First-principles data

## near-interface O vacancy with added NH, for a-SiO$_{2}$ on a-InGaZnO$_{4}$, at a depth of 1.2 Å in amorphous InGaZnO$_{4}$ from interface 2
DFT-HSE06 results
remark: one site in one model; the passivant doesn't stay bonded at the defect
net spin moment (charge state +2): 0.00 μB

## Co substituting for Si at the (011) twin boundary in C54 TiSi2, 3.53 solute atoms per nm², with a the shortest axis and c the longest
DFT-r2SCAN results
remark: the functionals differ on the solute's moment
magnetic moment of the Co solute: 1.41 μB

## gas-phase electron-impact dissociative ionization CFBr + e⁻ → Br⁺ + CF + 2e⁻
PBE0-D3(BJ)//ωB97X-D3(BJ) results
thermochemical threshold energy at 0 K: 14.51 eV

## amorphous InGaZnO_x (In/Ga/Zn molar ratio 2/2/1), O atom (bonded to 2 In, 1 Ga and 1 Zn; 3.61 Å from the defect) at interstitial H (charge -1; as a hydroxyl; nearest metals Zn at 2.3 Å, Zn at 2.4 Å, Ga at 2.7 Å, Zn at 2.7 Å and Ga at 2.7 Å)
HSE06 on r²SCAN geometries results
remark: such values missed their lab check; a learned potential made the glass; the structure isn't a minimum in HSE06; metals trap two of the electrons, and in HSE06 such forms are almost never as stable as charge +1
quadrupole coupling C_Q of ¹⁷O: -1.98 MHz

## Ni(iPr-dad) adsorbed on Ni(111), iPr-dad: 1,4-diisopropyl-1,4-diazabutadiene
RPBE//rev-vdW-DF2 results
remark: the same calculation in rev-vdW-DF2 missed its lab check
formation energy (against Ni(s), CH4(g), NH3(g) and H2(g)): 10.04 eV

## TiN (space group Fm$\bar{3}$m), Si randomly substituted for Ti, c = 5.8/100 per lattice site, or 12% relative to Ti sites only, static ions, directional average
LDA + Kubo-Greenwood on PBEsol geometries results
remark: not checked against measurements
residual resistivity: 56.1 μΩ cm
residual resistivity per defect concentration: 9.7 μΩ cm per % of sites

## single gas-phase pair of neutral F and Fe atoms, ΔE = E$_{pair}$ − ΣE_atom, lowest electronic state identified
scalar-relativistic Hartree-Fock results
remark: not checked against measurements
interaction energy (0.4 Å apart): 945.4 eV
interaction energy (0.45 Å apart): 655.5 eV
interaction energy (0.5 Å apart): 461.4 eV
interaction energy (0.6 Å apart): 242.1 eV
interaction energy (0.7 Å apart): 138.0 eV
interaction energy (0.8 Å apart): 84.75 eV

## decomposition of chemisorbed or physisorbed CCHCHCHCC to surface-bound CCCHCHCC and H on Al/Ni-terminated NiAl(110)
RPBE//rev-vdW-DF2 results
activation barrier from the adsorbed reactant: 1.31 eV

## monoclinic NbTe$_{2}$ (space group C2/m), r²SCAN geometry, b < c < a setting
r²SCAN + Boltzmann transport with a constant mean free path results
remark: this method missed its lab check; without dispersion, so weakly bound layers or chains may lie too far apart; the bands' parts of the mean Hall coefficient nearly cancel, so unequal scattering could change even its sign; so anisotropic that a polycrystal's value can lie far from the mean
ordinary weak-field Hall coefficient at 295 K (negative if electron-like) (averaged over directions): 0.590 ×10⁻¹⁰ m³/C

## bare Cu(111), Br atom (in Br2Ge; bonded to Ge, and to 3 Cu of the surface; one of 2 alike) of reacted GeBr4 (split into Br2Ge (on Cu) and 2 × Br (on Cu)), coverage 1.14 per nm²
r²SCAN on r²SCAN+rVV10 geometries results
remark: other products may be lower
Bader charge of Br (ground state): -0.44 e
Bader charge of Br (with the core hole, counting its charge): 0.01 e
adsorbate's gain of Bader electrons with the core hole (which overstates the charge transfer): 0.72

## abstraction reaction PtCl2(CO)2 + CH3 → PtCl(CO)2 + CH3Cl in the gas phase
ωB97X-D3(BJ) results
activation entropy at 298 K and 1 bar (from separated reactants, doublet path): -105.0 J/(mol K)
zero-point contribution to the activation enthalpy (from separated reactants, doublet path): 7.6 kJ/mol

## reaction MoH2Cp2(g) + 2 SiCl4(g) + 4 H2(g) → MoSi2(s) + 2 CpH(g) + 8 HCl(g)
CCSD(T) with measured sublimation enthalpies and rev-vdW-DF2's formation energy of the solid results
reaction enthalpy at 298 K: 4.24 eV

## cleavage of the Si–O bond in Si(CH$_{3}$)$_{3}$-OSi(OH)$_{3}$ (a model cluster for a silylated oxide or low-k dielectric) by aqueous HF$_{2}$⁻, 3 additional explicit water molecules, 1 M etchant, associative mechanism
ωB97M-V/SMD//B3LYP-D4 results
remark: this method missed its lab check
gas-phase electronic part of the Gibbs energy barrier at 25 °C: -61.6 kJ/mol
continuum solvation part of the Gibbs energy barrier at 25 °C: 75.3 kJ/mol
zero-point part of the Gibbs energy barrier at 25 °C: 12.7 kJ/mol
thermal enthalpy part of the Gibbs energy barrier at 25 °C: -1.9 kJ/mol
entropic (-TΔS) part of the Gibbs energy barrier at 25 °C: 60.3 kJ/mol

## gas-phase reaction Zn(iPr)2 + NH3 → Zn(iPr)(NH2) + C3H8
PBE0-D3(BJ) results
remark: not checked against measurements
reaction enthalpy at 298 K: -54.3 kJ/mol
reaction entropy at 298 K and 1 bar: 27 J/(mol K)

## the reaction cyclo[CH(Si)CHCHCHCH]* → (Cp)* + Si* on Si-terminated NiSi2(111)
r²SCAN+rVV10//rev-vdW-DF2 results
remark: the same calculation in rev-vdW-DF2 missed its lab check
activation barrier from the adsorbed reactant: 1.05 eV

## the second transition state in the aqueous cleavage of the Si-F bond of Si(OSiH3)3-F (a cluster model of fluorinated SiO2) by water (helped by NH3), 3 further explicit waters, etchant at 1 mol/L, associative path; at this point: H transfer
B3LYP-D4/C-PCM results
Si-F distance (bond to the leaving group): 1.753 Å
magnitude of the imaginary frequency: 426 cm-1